Computed values

Compound & Symmetry & System & Method & Remark & Result \\
\hline
SiH3N(CH3)2 adsorbed on Ru/Si-terminated CsCl-type RuSi(110) precovered with 7.2 Cl per nm² & - & 0.97 nm² cell & rev-vdW-DF2 & this method missed its lab check on clean surfaces; the surface itself rearranges; the layer rearranges into a higher form than its reference, and a lower one may exist & chemisorption or physisorption energy (negative if bound) -1.29 eV \\
a stack of α-In2Se3 (fourfold side up), α-In2Se3 (fourfold side down) and α-In2Se3 (fourfold side down) (bottom to top) in AcBbA BcCaB CaAbC stacking & - & sites lettered from the bottom, anions in capitals & optB86b-vdW & not checked against measurements; rough, as the gap is nearly or fully closed; sensitive to the choice of valence shells & interlayer adhesion energy per interface 19.73 meV/Å² \\
amorphous Al2O3 on β-Ga2O3(-201) & - & O atom (bonded to 2 Al at 1.80 to 1.83 Å and 1 Ga at 1.95 Å; 2.6 Å from the defect's centre; 1.2 Å into the amorphous Al2O3 from the interface) at an O vacancy (charge 0; 0.8 Å into the β-Ga2O3 from the interface) in a stack & PBEsol ΔSCF on HSE06 geometries & atoms' shifts narrowly missed their lab check; one small model of the interface; the glass has partly ordered; includes this model's interface dipole & O 1s CLS vs. the mean O 1s line in pristine β-Ga$_2$O$_3$ 0.93 eV; initial-state part of the O 1s shift (relative to the mean line inside the β-Ga2O3 without the defect) 0.57 eV; final-state (screening) part of the O 1s shift (relative to the mean line inside the β-Ga2O3 without the defect) 0.36 eV \\
HfZrO4 & Pc & Al on Hf's site next to C on O's site, polar orthorhombic phase, Hf and Zr in alternate (001) planes, charge 0, at a 3-fold site of O, C1 symmetry, local vibrational mode: the 2nd highest of 2 & HSE06 at r2SCAN's lattice & its lab check passed, but had no case like this; may lie within the host's longitudinal optical band & harmonic wavenumber 831 cm^-1 \\
a-SiO$_2$ surface model carrying 1.4 free OH per square nanometre & - & one impact of a neutral 25 eV O atom, incident along the normal, aimed at a point 0.1 Å from the highest Si atom, on a line that passes 1.28 Å from O at the top and 1.96 Å from H 0.1 Å above the top, slab at 0 K, at the moment of the greatest force on the projectile & r2SCAN molecular dynamics & one trajectory, not a mean; a learned potential made the glass & force felt by the impacting particle 83.2 eV/Å; distance between the projectile and the nearest Si atom 1.12 Å; projectile depth d below the host's uppermost atom (d < 0 above it) -0.09 Å \\
IrF$_6$/IrAl(110) adsorption system (Al/Ir-terminated, 2.9 CH$_3$CH(CH$_2$)CH$_3$/nm² preadsorbed) & - & 1.02 nm² cell & RPBE//rev-vdW-DF2 & the same calculation in rev-vdW-DF2 missed its lab check on clean surfaces & chemisorption or physisorption energy (negative if bound) -3.15 eV \\
O vacancy in the near-interface region of SiO$_2$ on strained Si$_{0.75}$Ge$_{0.25}$(001) (matched to Si) & - & 5.7 Å into the amorphous SiO2 from interface 1, total charge 0, reaction: Si-Si + NH3 → Si-NH2 + H-Si & r2SCAN & one path at one site in one model; an end point may not be fully relaxed; may include a change elsewhere in the stack; not checked against measurements & activation energy of the forward reaction 1.19 eV; activation energy of the reverse reaction 2.26 eV; ΔE = E$_{final}$ − E$_{initial}$ -1.06 eV \\
bare monoclinic ZrO2(-111) & - & O atom (bonded to C, and to Zr of the surface) of intact adsorbed CF3COOH, coverage 0.75 per nm² & PBEsol ΔSCF on r2SCAN+rVV10 geometries & not checked against measurements; at best metastable, as a reacted form is lower; a bond of the surface opens & E$_B$(O 1s) − E$_B$(O 1s, O bonded to C in CF$_3$COOH gas) -2.93 eV \\
Zn$_{0.67}$Mg$_{0.33}$O (wurtzite), Si content 4.17% of cation sites, compensating cation vacancies 4.17% of cation sites & - & stress-free, one quasi-random Zn28Mg16Si2O48 cell & r2SCAN+rVV10 & not checked against measurements & √(C$_{33}$^D/ρ) 6.47 km s⁻¹ \\
tetragonal barium titanate & P4mm & Pd$_\text{Ti}$ center, in the growth that favours it most, with chemical potentials relative to the elements of -0.08 eV for Pd and -8.63 eV for Ti & r2SCAN with HSE06 band edges & the perfect host is probably unstable at 0 K; a lower state may be missing; not checked against measurements & charge-state -3 formation energy (E$_F$ at the VB maximum) 7.45 eV \\
O$_3$ adsorbed on H-terminated Ge(111), with one H on each top Ge atom & - & coverage 0.80 per nm², reacted: split into O (on Ge) and O2 (on Ge), 1 O-O bond opened & HSE06-D3//r2SCAN+rVV10 & not checked against measurements; other products may be lower & adsorption energy of the reacted state relative to the gas-phase molecule (negative if exothermic) -4.40 eV \\
bixbyite indium oxide & Ia$\bar{3}$ & Fe$_\text{In}$ center, S6-symmetric In site, charge +1, 4 unpaired electrons, no free-carrier scattering, 1e20 defects/cm³ & PBEsol (partly with r2SCAN force constants) + T-matrix and Boltzmann transport & the same calculation in r2SCAN missed its lab check on dopants that give free carriers; the defect's scattering is probably a little low; leaves out scattering by the defect's spin or reorientation; the change in the bonds probably reaches beyond the atoms calculated & κ$_L$ reduction at 300 K 13 %; 300 K thermal resistivity rise due to defects 12 m K/kW \\